Simulation summary

Pca2_1 HfO₂ (100) slab in vacuum (4 cation layers), polar axis along c, 2 H₂O adsorbed on each surface per 25 Å² cell / r2SCAN+rVV10 (remark: this method missed its lab check) / surface formation energy (mean of both faces, relative to the crystal and free H2O at 0 K): -0.05 J/m² / adsorption energy per H₂O relative to the bare film (negative if favorable): -1.567 eV
I41/amd TiO₂ (anatase) as a freestanding (100) slab 8 cation layers thick, biaxially strained by -2%, no adsorbates / r2SCAN+rVV10 (remark: not checked against measurements) / surface formation energy (mean of both faces, relative to the equally strained crystal): 0.93 J/m² / abs(E_vac(top face) − E_vac(bottom face)): 0.00 eV
unsupported 5-cation-layer ZrO₂ (111) slab cleaved from the cubic Fm-3m phase, at +1.5% biaxial strain, bare, held to its symmetry / r2SCAN on r2SCAN+rVV10 geometries (remark: not checked against measurements; keeps its phase only while its symmetry is held) / surface formation energy (mean of both faces, relative to the equally strained crystal): 1.16 J/m² / E − E_bulk(monoclinic P21/c, unstrained): 512.3 meV per cation / abs(E_vac(top face) − E_vac(bottom face)): 0.00 eV
(111) orthorhombic TiSi surface (#62), outer planes as cut: Ti/Ti/Si/Ti at depths of 0.0/0.3/0.5/0.7 Å, axes: 6.5 × 3.6 × 5.0 Å / rev-vdW-DF2 (remark: not checked against measurements) / surface formation energy (at mid-range chemical potentials): 2.86 J/m² / surface formation energy (Si-poor limit): 2.78 J/m² / surface formation energy (Si-rich limit): 2.94 J/m²